With r2SCAN with half a core hole, we obtain for an O atom (neighbours Ga at 1.87 Å (which has 4 O), Zn at 1.95 Å (4 O), Zn at 2.03 Å (5 O), Zn at 2.20 Å (5 O); 3.74 Å from the defect) at an O vacancy (charge +2; the missing O was bonded to 1 In, 1 Ga and 1 Zn; nearest metals Ga at 1.9 Å, In at 2.1 Å, Zn at 2.3 Å, Zn at 3.2 Å and Zn at 3.3 Å) in amorphous In-Ga-Zn oxide (In:Ga:Zn = 1:1:4) (1 eV broadening, energy scale calibrated to ZnO's measured peak) (remark: not checked against measurements; a learned potential made the glass; includes a lasting rearrangement of the glass) a peak cross-section of the O K-edge absorption (1st of 2 peaks) of 1.54 Mb and a peak cross-section of the O K-edge absorption (2nd of 2 peaks) of 0.70 Mb.
With r2SCAN with a full core hole, we obtain for an O atom (neighbours Ga at 1.83 Å (which has 4 O), Zn at 1.96 Å (4 O), In at 2.13 Å (6 O)) in amorphous InGaZnO4 cooled from the melt at 270 K/ps (pristine, quenched model 1, 1 eV broadening, energies calibrated against the measured ZnO peak) (remark: not checked against measurements; a learned potential made the glass) a peak cross-section of the O K-edge absorption (1st of 3 peaks) of 1.19 Mb, a peak cross-section of the O K-edge absorption (2nd of 3 peaks) of 0.76 Mb and a peak cross-section of the O K-edge absorption (3rd of 3 peaks) of 0.79 Mb.
With r2SCAN with a full core hole, we obtain for an O atom (neighbours Ga at 1.86 Å (which has 4 O), Zn at 2.03 Å (4 O), Zn at 2.07 Å (4 O), In at 2.30 Å (4 O); 2.62 Å from the defect) at an O vacancy (charge 0; the missing O was bonded to 1 In, 1 Ga and 2 Zn; nearest metals Ga at 1.6 Å, In at 1.7 Å, Zn at 2.4 Å, Zn at 2.5 Å and Zn at 3.5 Å) in amorphous oxide with a metal composition of In:Ga:Zn = 4:1:1 (convolved with a 1 eV broadening function, energies calibrated on the observed peak of ZnO) (remark: not checked against measurements; a learned potential made the glass) a peak cross-section of the O K-edge absorption (1st of 2 peaks) of 1.17 Mb and a peak cross-section of the O K-edge absorption (2nd of 2 peaks) of 1.01 Mb.
Calculations on an O atom (neighbours Ga at 1.81 Å (which has 4 O), Ga at 1.88 Å (5 O), Zn at 1.93 Å (5 O)) in amorphous In-Ga-Zn oxide (In:Ga:Zn = 2:1:2) (defect-free, quenched sample 3, 1 eV broadening, energy scale calibrated to ZnO's measured peak) with r2SCAN with a full core hole (remark: not checked against measurements; a learned potential made the glass) yield a peak cross-section of the O K-edge absorption (1st of 3 peaks) of 1.20 Mb, a peak cross-section of the O K-edge absorption (2nd of 3 peaks) of 0.86 Mb and a peak cross-section of the O K-edge absorption (3rd of 3 peaks) of 0.36 Mb.